Computed values

| compound | symmetry | system | functional | remark | defect formation energy [eV] |
|---|---|---|---|---|---|
| RuRh | R-3m | neutral Rh-on-Ru antisite, 32-atom cell, Rh-rich | SevenNet-0 (machine-learned potential) | - | 0.12 |
| WVS₄ | P6̄m2, No. 187 | neutral Li interstitial defect (Liᵢ), 24-atom cell, from the pure elements | SevenNet-l3i5 (machine-learned potential) | doubtful: it includes the strain energy of another functional's geometry | -1.93 |
| Y2Sc2Si3 | P-6m2 | neutral Si interstitial, 28-atom cell, from the pure elements | PET-OMAD-S (machine-learned potential) | - | -1.58 |
| Hf2ZrCN2 | P3m1 | neutral N vacancy (next to 6 Hf), 24-atom cell, from the pure elements | GGA-PBEsol | doubtful | 3.60 |
| HfZr₃N₄ | C2/m, No. 12 | neutral missing Zr atom (VZr) (site 1 of 3), 32-atom cell, from the pure elements | LDA | doubtful: it includes the strain energy of another functional's geometry | 3.60 |
| Ba2TiSnO6 | Amm2 | neutral O vacancy (next to 1 Sn and 1 Ti), 40-atom cell, from the pure elements | WC | doubtful: it includes the strain energy of another functional's geometry | 4.19 |
| GaP | - | neutral missing P atom (VP), 32-atom cell, Ga-rich | GGA-PBE | - | 2.68 |
| 1T-PtSe₂ | P3̄m1, No. 164 | neutral missing Pt atom (VPt), 27-atom cell, Pt-rich | TPSS | doubtful: it includes the strain energy of another functional's geometry | 1.80 |
| B₂NP | P3m1, No. 156 | neutral missing B atom (VB) (3-fold site), 36-atom cell, from the pure elements | r²SCAN | doubtful | 0.51 |
| TiNbCN | R3m, No. 160 | neutral antisite C on the N sublattice (CN), 28-atom cell, from the pure elements | PET-MAD-S 1.6 (machine-learned potential) | - | 1.49 |
| Ge₇C | P3m1, No. 156 | neutral missing Ge atom (VGe) (site 5 of 7), 32-atom cell, Ge-rich | GGA-PBEsol | - | 1.66 |
| tetragonal perovskite PbTiO₃ | - | neutral missing Pb atom (VPb), under +2% of biaxial strain in the (001) plane, 40-atom cell, from the pure elements | GGA-PBE | doubtful: it includes the strain energy of another functional's geometry | 4.25 |
| CGeSi₁₄ | P4̄m2, No. 115 | neutral Li interstitial defect (Liᵢ), 32-atom cell, from the pure elements | MACE-MPA-0 (machine-learned potential) | - | -0.14 |
| wurtzite AlAs | P6₃mc, No. 186 | neutral missing Al atom (VAl), 72-atom cell, Al-rich | r2SCAN+D3(BJ)-ATM | doubtful: it includes the strain energy of another functional's geometry | 4.57 |
| AlN | - | neutral Al self-interstitial (Alᵢ), 36-atom cell, Al-rich | GGA-PBE | - | 9.78 |
| MgCuO₃ | R3̄, No. 148 | neutral missing Mg atom (VMg), 40-atom cell, from the pure elements | MACE-MPA-0+D3(BJ) (machine-learned potential) | - | 7.80 |